Al<sub>7</sub>Cu in No. 1, neutral missing Al atom (next to 8 Al and 4 Cu), supercell of 32 atoms / TM / density of electronic states g(E) within roughly 0.4 eV on either side of the Fermi level 0.356 states/eV per atom
ZnGePAs in Cc, (010) surface, 15.7 Å film / WC / VBM depth below vacuum 5.11 eV
potassium hexafluoroosmate(V) (KOsF<sub>6</sub>) in No. 148, (11-20) facet, 11.3 Å thick layer / optB86b-vdW / VBM depth below vacuum 7.31 eV
MoNbTa<sub>6</sub> in No. 65, neutral antisite Nb on the Mo sublattice, vs. pure elements, 32 atoms/cell / r2SCAN+SOC (remark: doubtful: it includes the strain energy of another functional's geometry) / E<sub>f</sub> 0.28 eV
SnAg<sub>2</sub>Te<sub>3</sub> (010) in No. 43, 13.5 Å thick layer / HISS / calculated lowest direct bandgap 1.190 eV
HfSeTe in P3m1, As substituting for Se (site 1 of 4), 1 in 16 / rVV10 / substitution energy 1.70 eV
Sc<sub>2</sub>S in No. 186, neutral missing Sc atom (site 1 of 2), 24-site supercell, μ_Sc at the Sc-rich limit / LDA (remark: doubtful: it includes the strain energy of another functional's geometry) / E<sub>f</sub> 2.30 eV
GeSi<sub>4</sub> (001) in No. 141, 6.8 Å thick hydrogen-passivated film / HSE06 / calculated lowest direct bandgap 2.354 eV